{"formula": "AgAu8Ga6", "sg": "R-3, #148", "xc": "r²SCAN", "N(EF) including spin-orbit coupling [per eV per atom]": 0.28}